Simulation summary

AlSb, Pd_Al / DD-RSH-CAM / emission bandwidth at 300 K for hole capture by a center of charge -2: 0.21 eV